Calculated properties

1. Ba2Ti6O13 [C2/m]: r2SCAN+U and HSE06 electronic permittivity 6.14, ionic permittivity 28.9, refractive index 2.48, birefringence 0.572, reflectance below the gap 0.180, electronic polarisability 40.7 Å³ per formula unit
2. HfTa(PO4)3 [R3c]: DFT-r2SCAN electronic permittivity 2.93, ionic permittivity 6.16, refractive index 1.71, birefringence 0.028, reflectance below the gap 0.069, electronic polarisability 23.4 Å³ per formula unit
3. Bi2InS4Cl [C2/m]: r2SCAN and r2SCAN+rVV10 electronic permittivity 9.07, ionic permittivity 30.2, refractive index 3.01, birefringence 0.264, reflectance below the gap 0.251, electronic polarisability 32.3 Å³ per formula unit
4. ZnH4C4O4 [C2]: DFT-r2SCAN electronic permittivity 2.45, ionic permittivity 1.40, refractive index 1.57, birefringence 0.128, reflectance below the gap 0.049, electronic polarisability 10.6 Å³ per formula unit
5. La2YScS6 [P21/c]: DFT-r2SCAN electronic permittivity 6.61, ionic permittivity 13.9, refractive index 2.57, birefringence 0.062, reflectance below the gap 0.194, electronic polarisability 37.5 Å³ per formula unit
6. ZrGeTe3Se [Cmc21]: r2SCAN and r2SCAN+rVV10 electronic permittivity 11.3, ionic permittivity 2.92, refractive index 3.37, birefringence 0.486, reflectance below the gap 0.294, electronic polarisability 32.4 Å³ per formula unit
7. PdGaF6 [P-1]: r2SCAN and HSE06 electronic permittivity 2.84, ionic permittivity 3.39, refractive index 1.69, birefringence 0.065, reflectance below the gap 0.065, electronic polarisability 8.75 Å³ per formula unit
8. Zr(SO4)2 [Pnma]: DFT-r2SCAN electronic permittivity 3.28, ionic permittivity 7.86, refractive index 1.81, birefringence 0.055, reflectance below the gap 0.083, electronic polarisability 13.4 Å³ per formula unit
9. SrBi4S7 [Cm]: DFT-HSE06 electronic permittivity 9.47, refractive index 3.08, birefringence 0.409, reflectance below the gap 0.260, electronic polarisability 55.8 Å³ per formula unit
10. ScGaO3 [P63cm]: DFT-r2SCAN electronic permittivity 4.17, ionic permittivity 10.6, refractive index 2.04, birefringence 0.016, reflectance below the gap 0.117, electronic polarisability 6.66 Å³ per formula unit
11. CsNdS2 [P63/mmc]: DFT-HSE06 electronic permittivity 4.52, refractive index 2.13, birefringence 0.138, reflectance below the gap 0.130, electronic polarisability 15.9 Å³ per formula unit
12. Ga5O7(OH) [P63mc]: DFT-HSE06 electronic permittivity 3.62, refractive index 1.90, birefringence 0.048, reflectance below the gap 0.097, electronic polarisability 14.8 Å³ per formula unit
13. Er(OH)3 [P63/m]: DFT-r2SCAN electronic permittivity 3.14, refractive index 1.77, birefringence 0.054, reflectance below the gap 0.078, electronic polarisability 5.78 Å³ per formula unit, highest polar longitudinal frequency 3804 cm-1
14. Ca3PCl3 [Pm-3m]: r2SCAN and r2SCAN+rVV10 electronic permittivity 4.07, ionic permittivity 5.00, refractive index 2.02, birefringence 0.000, reflectance below the gap 0.114, electronic polarisability 21.8 Å³ per formula unit
15. Ba4Sb2O9 [P63/m]: DFT-HSE06 electronic permittivity 3.36, refractive index 1.83, birefringence 0.046, reflectance below the gap 0.086, electronic polarisability 27.9 Å³ per formula unit
16. BiScIn2O6 [R3]: DFT-r2SCAN electronic permittivity 5.07, ionic permittivity 19.7, refractive index 2.25, birefringence 0.068, reflectance below the gap 0.148, electronic polarisability 18.3 Å³ per formula unit